Computed values

When Sn at an interstitial site in trinickel silicide (space group Pm$\bar{3}$m) is calculated with PBEsol on r2SCAN geometries (remark: not checked against measurements; a lower, disordered structure isn't counted; it pushes an atom of Ni off its site), the solution energy of Sn relative to bulk Sn is 5.12 eV.

We ran HSE06 ΔSCF on r2SCAN+rVV10 geometries on a surface Hf atom (bonded to 5 O and F, and to Cl of the adsorbate; 3.4 Å below the adsorbate-free surface's top heavy atom) beside intact adsorbed SiCl4 on amorphous HfO2 with 6.7 F per nm² (coverage 0.84 per nm²) (remark: its lab check passed, but had no case like this; one small patch, and a learned potential made the glass; the surface is metastable, as it has a lower form; its calibration, in a metal, may not carry over; at best metastable, as a reacted form is lower; less sure for a transition metal in a compound) and found that its binding energy E$_b$ of the hafnium 4f7/2 level with respect to the vacuum level of the surface without adsorbates (calibrated to one measured line) is 22.62 eV.

We ran PBEsol on the band of the S-H stretch of SH bonded to Zn (one mode per cell) at the reacting site before the step S-H* + MoO2Cl2 → S-MoO2Cl* + HCl on zinc-blende ZnS(110), with one H2S for each top Zn, a third of them split into SH and H (1.2 nm² cell) (remark: not checked against measurements; rough, from few k-points) and found that its IR intensity per cell summed over both in-plane directions is 6.4 km/mol.

We ran BEEF-vdW on rescaled rev-vdW-DF2 geometries on Rh in place of one Ru atom in the top plane of the Ru(0001) surface (remark: the same calculation in rev-vdW-DF2 missed its lab check on pure metals) and found that its substitution energy E$_{sub}$ (Rh on the Ru site, elemental solid reference states) is -0.29 eV and its E$_{segr}$ from a like site at 4.2 Å depth to this site (negative if exothermic) is -0.26 eV.

We ran rev-vdW-DF2 on the band of the Hf-O stretch of OH bonded to Hf (the highest in wavenumber of 3 such; one mode per cell) at the reacting site after the step O-HfCl(OH)2* + H2O → O-Hf(OH)3* + HCl (earlier: HfCl4 binds at O-H and loses Cl as HCl, then H2O replaces the grafted group's Cl with OH, releasing HCl (twice)) on hydroxylated α-cristobalite SiO$_2$(101) (single silanols, 4.9 OH/nm²) (in-plane cell area of 1.6 nm²) (remark: not checked against measurements; the product may have lower forms; less sure, as it couples to atoms that were held) and found that its per-cell infrared absorption intensity for light polarized normal to the surface is 88 km/mol.

When an O atom (bonded to 1 Ga and 3 Zn; 3.88 Å from the defect) at interstitial H (charge -1; as H on metal; nearest metals Zn at 1.7 Å, Zn at 1.7 Å, Ga at 2.6 Å, Ga at 3.0 Å and Zn at 3.4 Å) in Ga-Zn-O in the amorphous phase (Ga:Zn at. ratio 1:1) is calculated with r2SCAN (remark: not checked against measurements; a learned potential made the glass; the structure isn't a minimum in HSE06; usually not the lowest form at this charge; without the cell's charged background, about 0.2 eV higher per unit of positive charge; with the core hole its sign may differ), the initial-state chemical shift of the O 1s binding energy from its mean in the defect-free film is 0.13 eV and the initial-state chemical shift of the O 1s XPS binding energy from the same atom's defect-free value is -0.12 eV.

We ran r2SCAN on Ga on Al's site next to interstitial N in wurtzite AlN (space group P63mc) (charge +3) and found that its q$_{Bader}$(Al) averaged over 3 atoms 3.8 Å from the defect center is 2.41 e and its Bader charge on a single N atom at 5.1 Å from the defect centre is -2.45 e.

We ran DD-r2SCAN on a C vacancy neighboring S at the C position in 4H-carborundum (space group P6$_3$mc) (hh configuration (hexagonal C site + hexagonal C site), total magnetic moment 1 μB for q = +1 and 0 μB for q = 0) (remark: such values missed their lab check) and found that its emission FWHM at 0 K for electron capture in charge state +1 is 0.39 eV and its emission bandwidth at 0 K for hole capture by a center of charge 0 is 0.37 eV.

We ran HSE06 ΔSCF on r2SCAN geometries on the O atom (of those within 4 Å) whose 1s level changes most at an O vacancy (charge +2) in a-InGaZnO (In:Ga:Zn = 2:1:2) (remark: not checked against measurements; a learned potential made the glass; without the cell's charged background, about 0.2 eV higher per unit of positive charge; some sites include a lasting rearrangement of the glass) and found that its ΔE$_B$(O 1s) averaged over the 3 sites with a first coordination shell of 3 In and 1 Zn, measured from the mean O value in the film without defects is 0.58 eV and its O 1s ⟨ΔE$_b$⟩ over the 4 sites with bonds to 1 In, 1 Ga and 1 Zn (zero at the mean O binding energy of the film without defects) is 0.86 eV.

When an O atom (bonded to 3 Ga; 2.90 Å from the defect) at an O vacancy holding one H (charge -1; as H on metal; the missing O was bonded to 2 In and 2 Ga; nearest metals Ga at 1.6 Å, In at 2.1 Å, Ga at 2.2 Å, In at 2.8 Å and Zn at 3.4 Å) in a-InGaZnO (In:Ga:Zn = 3:2:1) is calculated with LAK on r2SCAN geometries (remark: such values missed their lab check; a learned potential made the glass; it may ionize in a larger cell; metals trap two of the electrons, and in HSE06 such forms are almost never as stable as charge +1), the ¹⁷O quadrupolar coupling constant C_Q is 5.70 MHz.

We ran RPBE on r2SCAN geometries on Cd at the C position in titanium(IV) carbide (space group Fm$\bar{3}$m) (remark: not checked against measurements) and found that its heat of solution of cadmium (references: bulk Cd, diamond-phase carbon) is 5.48 eV.

We ran r2SCAN on HSE06 geometries on Co at the Zr position in baddeleyite (zirconium(IV) oxide) (charge +1, spin 2, about C1 symmetry, nucleus: Zr with 7 O at 2.04 to 2.28 Å, 3.15 Å from the atom with the most spin) (remark: hardly checked against measurements for such a metal; a lower, rearranged state exists; the ground state is unsure; the isotropic part lacks core polarization; in a test radical the isotropic part was over 25% off the all-electron value) and found that its anisotropic component (A∥ − A$_{iso}$)/2 of the ⁹¹Zr hyperfine tensor is -0.76 MHz.

When the reaction cyclo[C(CH2CH3)(O)CHCHCHCH]* → cyclo[C(CH2CH3)(O)CHCCHCH]* + H* on Ir(100) is calculated with harmonic transition-state theory on rev-vdW-DF2 (remark: this method missed its lab check on barriers), the log10 of the rate constant of the forward reaction in s⁻¹ at 200 °C is 5.6, the log10 of the rate constant of the forward reaction in s⁻¹ at 300 °C is 6.9, the log10 of the rate constant of the forward reaction in s⁻¹ at 400 °C is 7.9 and the log10 of the backward rate constant in site⁻¹ s⁻¹ at 300 °C and unit coverages is 8.1.

We ran r2SCAN on an O atom (bonded to 1 In and 3 Zn; 1.68 Å from the defect) at interstitial H (charge +1; as a hydroxyl; nearest metals Zn at 2.3 Å, Zn at 2.3 Å, Zn at 2.6 Å, In at 2.6 Å and In at 2.8 Å) in In-Zn-O in the amorphous phase (In:Zn at. ratio 1:1) (remark: not checked against measurements; a learned potential made the glass; without the cell's charged background, about 0.2 eV higher per unit of positive charge; with the core hole its sign may differ) and found that its initial-state chemical shift of the O 1s binding energy from its mean in the defect-free film is 0.37 eV and its initial-state chemical shift of the O 1s XPS binding energy from the same atom's defect-free value is 0.24 eV.

We ran LAK on r2SCAN geometries on an O atom (bonded to 2 In and 2 Zn at 1.98 to 2.12 Å) in amorphous In-Zn oxide (In:Zn = 1:3) (defect-free, quenched sample 5) (remark: such values missed their lab check; a learned potential made the glass) and found that its ¹⁷O quadrupolar coupling constant C_Q is -2.09 MHz.

We ran r2SCAN on Ta at the symmetric Σ9 (114)[1$\bar{1}$0] tilt GB in W (bcc) (areal solute density 1.17 atoms/nm²) (remark: this method missed its lab check) and found that its segregation energy at the most favorable segregation site, referenced to the lowest-energy bulk W site (negative means segregation is favorable) is -0.67 eV.

We ran ωB97M-V//ωB97X-D3(BJ) on the gas-phase dissociation Pt(OH)(acac)⁺ → Pt(OH)⁺ + acac (acac: acetylacetonato) (remark: not checked against measurements) and found that its dissociation energy D_0 is 4.62 eV.

When a substrate-free layer, 1.49 nm thick, parallel to the (11$\bar{2}$0) plane of Al$_3$Ir (space group P6$_3$/mmc) (7-layer slab at 300 K, current in the [1$\bar{1}$00] direction) is calculated with PBEsol on rescaled r2SCAN geometries (remark: not checked against measurements), the width-normalised Sharvin conductance G$_{Sh}$/W is 6.86 G₀/nm, the conductance per unit cross-section in the ballistic limit is 0.356 ×10¹⁵ S/m², the conductance per unit cross section relative to bulk in the ballistic limit is 1.35 and the ratio of electrical conductivity to that of the bulk for a common constant relaxation time is 1.30.

We ran r2SCAN with HSE06 band edges on Nb on Ta's site in ferroelectric LiTaO3 (space group R3c) (remark: less sure for a partly filled d or f shell; the host's gap is unsure) and found that its E(0/-) - E$_{VBM}$ is 4.87 eV and its E$_{CBM}$ - E(0/-) is 0.56 eV.

We ran HSE06 on r2SCAN geometries on W diffusion via vacancies in Ti$_2$AlC (space group P6$_3$/mmc) (from substitutional W on the Al sublattice plus an Al vacancy, the most stable pair having W on an Ti site) (remark: not checked against measurements; a hybrid on so coarse a k-mesh is unreliable in a metal; activation energies built on it missed their lab check) and found that its migration energy in the (001) plane is 1.44 eV and its maximum saddle-point energy of the dopant-moving jumps, with the lowest dopant–vacancy pair as zero is 1.44 eV.

When a free-standing (111) film of 6 cation layers cut from polar orthorhombic (Pca21) Hf0.5Zr0.5O2 (polar axis c, Hf and Zr in alternate planes, 1×2 cell, with 2 × (OH⁻ added on the positive face and H⁺ added on the negative face), doped with 2 La for Hf and 1 O vacancy per 91 Å² cell, dopants in the outermost cation layer at the polarization's positive face) is calculated with r2SCAN+rVV10 (remark: this method missed its lab check; includes a lasting rearrangement of the host), the segregation energy, E(La at site) − E(La at slab centre) is -2.336 eV per La.

When Al replacing Cd at the I$_2$ fault, (0001) plane, in cadmium(II) selenide (space group P6$_3$mc) (charge state +1, relative to its bulk site on the lower-energy side of the polar fault) is calculated with r2SCAN (VASP) (remark: not checked against measurements; uncertain by about 0.01 eV from the potential step across the fault), the E$_{site}$ at d = 0.4 Å from the fault center (cation-face side, cubic layer) is 0.023 eV, the site energy E$_{site}$ in cubic (ABC) stacking at a distance of 3.1 Å from the central plane of the fault in the anion-face direction is -0.004 eV, the site energy at 4.0 Å from the fault center toward the cation face (hexagonal stacking) is 0.051 eV and the site energy at 11.1 Å from the fault center toward the cation face (hexagonal stacking) is 0.052 eV.

When AlH(N(CH3)2)2 adsorbed on Al-terminated NiAl(100) is calculated with detailed balance with unit sticking on optB88-vdW//rev-vdW-DF2 (remark: the same calculation in rev-vdW-DF2 missed its lab check on binding energies), the lg(k$_{des}$/s⁻¹) at T = 200 °C is -17.0, the lg(k$_{des}$/s⁻¹) at T = 300 °C is -10.6 and the lg(k$_{des}$/s⁻¹) at T = 400 °C is -6.1.

We ran HSE06 ΔSCF on r2SCAN geometries on an In atom (neighbours O at 2.14, 2.18, 2.19, 2.41 and 2.43 Å; H at 1.78 Å; nearest metal Ga at 3.20 Å; 1.78 Å from the defect) at an O vacancy holding one H (charge -1; as H on metal; the missing O was bonded to 1 In, 1 Ga and 1 Zn; nearest metals Zn at 1.7 Å, In at 2.0 Å, Ga at 2.6 Å, Ga at 3.4 Å and Ga at 3.6 Å) in amorphous InGaZnO$_4$ cooled from the melt at 3 K/ps (remark: not checked against measurements; a learned potential made the glass; metals trap two of the electrons, and in HSE06 such forms are almost never as stable as charge +1; without the cell's charged background, about 0.2 eV higher per unit of positive charge) and found that its ΔE$_B$(In 3d) with respect to the pristine-film In average is 0.23 eV.

When an ordered monolayer of the phosphonic acid C6H7O3P (R-PO(OH)2 → RPO3H* + H*, R = phenyl, H* on a surface anion) on pristine GaN(10$\bar{1}$0) is calculated with r2SCAN+rVV10 on rev-vdW-DF2 geometries (remark: this kind of calculation missed its lab check; at one density or more, protons moved, so the layer isn't quite the equation's product), the most stable coverage by energy per molecule (among 2.43, 3.04 and 4.06) is 3.04 molecules/nm².

We ran r2SCAN on HSE06 geometries on Co at the Ge position in rutile germanium(IV) oxide (space group P4$_2$/mnm) (charge 0, spin 1/2, about D2h symmetry, nucleus: O with 3 Ge at 1.86 to 1.91 Å, 3.46 Å from the atom with the most spin, mean of 4 alike) (remark: in a test radical the isotropic part was over 25% off the all-electron value) and found that its ¹⁷O A$_{iso}$ is 0.68 MHz and its ¹⁷O anisotropic hfi parameter (A∥ − a)/2 is 0.39 MHz.

We ran r2SCAN on HSE06 geometries on Hf on Y's site next to N on O's site in cubic Y2O3 (space group Ia-3) (charge -1, spin 1/2, on the Y site with 6 O at a mean 2.28 Å, about C1 symmetry, nucleus: Y with 6 O at 2.24 to 2.38 Å, 3.81 Å from the atom with the most spin) and found that its spin density integrated over the atom's Voronoi cell is 0.125 electrons.

When the ligand transfer F* + SiHCl(CH3)2 → Cl* + SiHF(CH3)2, which hands Cl to a top Hf atom (originally bonded to 6 F) on amorphous HfOF2 (1.39 nm² cell) is calculated with rev-vdW-DF2//r2SCAN+rVV10 (remark: not checked against measurements; one site of one small amorphous model), the adsorption energy of the unreacted molecule (negative = exothermic) is -0.74 eV, the reaction energy ΔE = E(separated products) − E(separated reactants) is -0.09 eV, the energy of reaction from the isolated reactants to the adsorbed products, without desorption is -0.61 eV and the E$_{des}$(product) is 0.52 eV.

When a shorted metal-ferroelectric-metal structure of Pca2_1 HfO$_2$(111) with Ru(0001) as top and bottom electrodes (single-domain film of 10 cation planes, atomically sharp contacts to hcp ruthenium strained to match it, polarization with respect to the cubic fluorite phase) is calculated with RPBE on r2SCAN+rVV10 geometries (remark: the same calculation in HSE06 missed its lab check), the E$_C$ − E$_F$ at the interface that the polarisation points away from is 1.93 eV, the Schottky barrier for electrons Φ$_{Bn}$ (P toward the contact) is 2.18 eV, the hole barrier Φ$_h$ at the interface with negative bound polarization charge is 2.62 eV and the Schottky barrier for holes Φ$_{Bp}$ (P toward the contact) is 2.36 eV.

When a free-standing (001)-cut membrane of rutile-structured SnO$_2$ (P42/mnm) comprising 10 cationic layers (1 HF adsorbed on each surface per 23 Å² cell) is calculated with r2SCAN+rVV10 (remark: not checked against measurements; sensitive to the arrangement of H), the effective coordination number (ECN) in cation layer 1, counting from the face with higher E$_{vac}$ is 4.8, the effective coordination number (ECN) in cation layer 2, counting from the face with higher E$_{vac}$ is 5.9, the effective coordination number (ECN) in cation layer 3, counting from the face with higher E$_{vac}$ is 6.0, the effective coordination number (ECN) in cation layer 4, counting from the face with higher E$_{vac}$ is 6.0, the effective coordination number (ECN) in cation layer 5, counting from the face with higher E$_{vac}$ is 6.0 and the effective coordination number (ECN) in cation layer 6, counting from the face with higher E$_{vac}$ is 6.0.

We ran r2SCAN on a Hf vacancy neighboring P at the Si position in zircon-type hafnium(IV) silicate (lowest formation energy configuration for each q) (remark: its two charges lie on unlike sites or axes; not checked against measurements) and found that its E(-/3-) - E$_{VBM}$ is 0.97 eV, its linear pressure coefficient of ε(-1/-3) − E$_{VBM}$ is 14 meV/GPa and its d(E$_C$ − E$_T$)/dp, -1/-3 level is 10 meV/GPa.

When an In atom (with a share of the trapped electrons; neighbours O at 2.12, 2.19, 2.23 and 2.45 Å; nearest metal In at 2.75 Å; 2.91 Å from the defect) at interstitial H (charge -1; as a hydroxyl; nearest metals Ga at 2.5 Å, In at 2.7 Å, Ga at 2.9 Å, In at 2.9 Å and Ga at 3.1 Å) in a-InGaZnO (In:Ga:Zn = 2:3:1) is calculated with LAK on r2SCAN geometries (remark: such values missed their lab check, which had only other elements; a learned potential made the glass; metals trap two of the electrons, and in HSE06 such forms are almost never as stable as charge +1), the QCC C_Q for In-115 is -405 MHz and the EFG asymmetry parameter η is 0.42.